Calculations on a $\mathrm{N_{S}}$ center (2-fold site) in InAlS$_2$ (indium aluminum sulfide) (space group C2/m) (1 out of 16) with LDA yield a D(E) averaged from about 0.4 eV below to about 0.4 eV above E$_F$ of 0.103 states/eV per atom. Calculations on a (311)-oriented surface of Cu3Au-type Pt$_3$Sn (6.0 Å thick film) with r2SCAN+D3(BJ)-ATM+SOC yield a WF of 4.94 eV. With M08-HX, we obtain for Hg4ZnSe2Te3 (space group Cm) a computed widest gap in the density of states around E$_F$ of 2.302 eV and a computed energy gap between occupied and unoccupied states of 2.302 eV. With HSE03, we obtain for the (11-20) surface of MgCuAs (space group P3m1) (8.2 Å film) an E$_{vac}$ − E$_{CBM}$ of 4.03 eV. With MVS, we obtain for RuNiCuAl$_2$ intermetallic (space group I4mm) a D(E) averaged from about 0.2 eV below to about 0.2 eV above E$_F$ of 0.415 states/eV per atom. With PBEsol, we obtain for WO3 (space group P4/nmm) (remark: doubtful: two programs disagree under PBEsol) a stiffness matrix element C33 of 240.5 GPa, a Poisson's ratio (Hill) of 0.273 and a speed of sound (longitudinal, polycrystalline) of 6.813 km/s. With LDA, we obtain for a $\mathrm{Sn_{Al}}$ center in Ga$_2$AlAsSe$_3$ (space group Cm) (1 out of 6) (remark: doubtful: it includes the strain energy of another functional's geometry) a substitutional energy of 2.00 eV. Calculations on a neutral $\mathrm{V_{Ni}}$ center (14-fold site) in Ru$_2$CoNi$_2$Al$_5$ intermetallic (space group P4mm) (vs. pure elements, 40 atoms/cell) with r²SCAN yield a formation enthalpy of 1.61 eV. Calculations on a (11$\bar{2}$0)-oriented surface of Cd$_3$Zn$_2$S$_2$Te$_3$ (space group R3m) (4.3 Å thick film) with HSE06 yield a computed electronic band gap of 3.06 eV. With r²SCAN, we obtain for a $\mathrm{Ge_{Al}}$ center in V$_3$W$_2$Al intermetallic (space group P4/mmm) (1 out of 4) an a-axis lattice constant of 3.130 Å, a c of 8.788 Å, an average bond length at the dopant site (14 nearest neighbors) of 2.815 Å and a change in average atomic volume of -0.420 %. With BLYP, we obtain for a (10$\bar{1}$0)-oriented surface of Sr$_5$Mg intermetallic (space group P$\bar{6}$2m) (18.2 Å thick film) a surface energy per unit area of 0.41 J/m2. With HSE06, we obtain for a thin film exposing the (11$\bar{2}$0) face of CoCuSn$_4$ intermetallic (parent-cubic {110} orientation, thickness of about 9 Å, with replacement of the outermost tin by indium) a computed electronic band gap of 0.00 eV. With PBEsol, we obtain for Ni$_{12}$AlSi$_3$ (nickel aluminum silicide) (space group P4/mmm) a D(E) averaged from about 0.4 eV below to about 0.4 eV above E$_F$ of 0.791 states/eV per atom, a shear modulus (VRH average) of 113.1 GPa, a polycrystalline Young's modulus (Hill) of 291.6 GPa, a stiffness matrix element C11 of 332.9 GPa, a stiffness matrix element C12 of 180.1 GPa and a stiffness matrix element C13 of 179.3 GPa. With PET-OMat-S (machine-learned potential), we obtain for Nb substituting for Ti in TiWPt2Si4 (space group P4/mmm) (1 in 4) a substitutional energy of 0.34 eV. Calculations on a (010)-oriented surface of FeAuSb$_4$ (iron gold antimonide) (space group P2$_1$/c) (12.8 Å thick film) with r²SCAN (remark: doubtful: it includes the strain energy of another functional's geometry) yield a surface energy per unit area of 0.62 J/m2. Calculations on Nb substituting for Cr in Ag2Cr2O7 (space group C2/m) (1 in 6) with r2SCAN+rVV10 yield a substitutional energy of -1.74 eV. Calculations on a (11$\bar{2}$0)-oriented surface of BaSrCuGe (barium strontium copper germanide) (space group R3m) (10.8 Å thick film) with r2SCAN+rVV10 yield a surface energy per unit area of 0.69 J/m2. With PET-MAD-S 1.6+D3(BJ) (machine-learned potential), we obtain for a neutral In-on-Al antisite (site 2 of 3) in In2Ga3Al3Sb8 (space group P1) (32-atom cell, from the pure elements) a formation enthalpy of 0.11 eV. With PBEsol, we obtain for Hf$_4$Se (hafnium selenide) (space group I$\bar{4}$2d) a D(E) averaged from about 0.2 eV below to about 0.2 eV above E$_F$ of 0.366 states/eV per atom, a shear modulus (VRH average) of 53.51 GPa, a polycrystalline Young's modulus (Hill) of 140.3 GPa, a stiffness matrix element C11 of 221.1 GPa, a stiffness matrix element C12 of 89.34 GPa and a stiffness matrix element C13 of 66.50 GPa. With LDA+U, we obtain for the (110) surface of Ca2Ti2SnO8 (space group C2/m) (5.3 Å film) (remark: doubtful: it includes the strain energy of another functional's geometry) a surface energy per unit area of 1.22 J/m2. With r2SCAN+SOC, we obtain for a neutral $\mathrm{V_{Ti}}$ center (site 1 of 2) in Ti$_4$Zr$_2$C$_5$ (titanium zirconium carbide) (space group R$\bar{3}$m) (33 atoms per supercell) a D(E) averaged from about 0.4 eV below to about 0.4 eV above E$_F$ of 0.418 states/eV per atom. Calculations on a thin film exposing the (010) face of TiRu$_3$Al$_2$ intermetallic (parent-cubic {110} orientation, thickness of about 13 Å, with replacement of the outermost aluminum by gallium) with WC yield a D(E) averaged from about 0.2 eV below to about 0.2 eV above E$_F$ of 0.782 states/eV per atom. Calculations on the (11-20) surface of Ba2PtAl (space group R3m) (4.4 Å film) with HSEsol (remark: doubtful) yield a D(E) averaged from about 0.2 eV below to about 0.2 eV above E$_F$ of 0.381 states/eV per atom. Calculations on a thin film exposing the (010) face of SrTa$_2$O$_6$ (strontium tantalum oxide) (slab thickness of about 8 Å, indexed in the ordered cell, Ta atoms nearest the surface replaced with Sb) with sX-LDA yield an E$_{vac}$ − E$_{CBM}$ of 4.12 eV.